First-principles data

[r2SCAN+rVV10 with HSE06 band edges] Si2N2O(100) covered by PtF4(100): valence band lineup (PtF4 measured from Si2N2O) = -0.437 eV, conduction band lineup (PtF4 measured from Si2N2O) = -3.79 eV
[r2SCAN+rVV10 with HSE06 band edges] Pb(001) on Ti-terminated CaTiO3(010): barrier height ΦBn = 0.456 eV
[r²SCAN] Hf3Zr/a-Al2O3 gate stack (remark: a learned potential made the glass): Φm,vac (separated metal slab) = 3.45 eV, unrelaxed work of separation = 4.26 J/m^2
[r2SCAN+rVV10 with HSE06 band edges] monolayer GeS on In(001) (remark: this method failed a lab check: a barrier's change between two contacts, against spectra): barrier height ΦBn = 0.753 eV, barrier height ΦBp = 1.65 eV
[r2SCAN+rVV10 with HSE06 band edges] BaWO4(001) covered by orthorhombic BaTiO3(100): valence band lineup (BaTiO3 measured from BaWO4) = 1.25 eV, conduction band lineup (BaTiO3 measured from BaWO4) = -1.46 eV
[r2SCAN+rVV10] F-43m CdTe(110) on F-43m AlAs(110): work of separation per unit area = 0.486 J/m^2, shortest nearest-neighbour distance across the interface = 2.58 Å, interface dipole potential = -0.128 eV
[HSE06 with spin–orbit coupling] interface of In0.1875Al0.5625Ga0.25P with GaP1−xSbx (x = 0.5), strained to GaAs (001): conduction band lineup (GaP0.5Sb0.5 measured from In0.1875Al0.5625Ga0.25P) = 0.394 eV, valence band lineup (In0.1875Al0.5625Ga0.25P measured from GaP0.5Sb0.5) = -1.11 eV, calculated band gap Eg of In0.1875Al0.5625Ga0.25P = 1.96 eV, calculated band gap Eg of GaP0.5Sb0.5 = 1.25 eV
[r²SCAN] cubic C4Ta3Ti (space group Pm-3m): driving force (−ΔE) for reaction with solid copper = 0.00 eV per Cu atom, first-step mass gain due to Cu uptake = 0.0 %
[r2SCAN+rVV10] bilayer HfNCl: separation energy per unit area = 0.248 J/m^2, interlayer shear force constant per unit area = 11.3 GPa/nm, interlayer gap d_gap (nucleus to nucleus) = 3.02 Å
[r²SCAN] Sc5Zr3N8 (space group R-3m): G-modulus = 175 GPa, Young's modulus (Y) = 420 GPa
[dielectric-dependent PBE0] a-MgTiO3/4H-SiC interface (remark: a learned potential made the glass): calculated electronic band gap of the insulating layer = 5.24 eV
[r2SCAN+rVV10 with HSE06 band edges] orthorhombic SrZrO3(010) covered by Sr2Nb2O7(010), lattice match 2: valence band lineup (Sr2Nb2O7 measured from SrZrO3) = -0.889 eV, conduction band lineup (Sr2Nb2O7 measured from SrZrO3) = -2.14 eV
[r2SCAN+rVV10] hexagonal GaN(0001)A/MgCl2(0001), lattice match 2: work of separation per unit area = 0.162 J/m^2, shortest nearest-neighbour distance across the interface = 2.09 Å, interface dipole potential = -0.904 eV
[r2SCAN+rVV10] In(001)/CrO2(100): work of separation per unit area = 1.83 J/m^2, shortest nearest-neighbour distance across the interface = 2.11 Å, work function difference (In minus CrO2) = -2.44 eV
[r2SCAN+rVV10] P-6m2 MoP(0001) on C2/m AlWO4(20-1) (remark: this method failed a lab check: work of separation): work of separation per unit area = 1.91 J/m^2
[r2SCAN+rVV10] Pm-3m ZrRu(100) on Fm-3m TiC(100): work of separation per unit area = 3.25 J/m^2, shortest nearest-neighbour distance across the interface = 2.07 Å, work function difference (ZrRu minus TiC) = -0.512 eV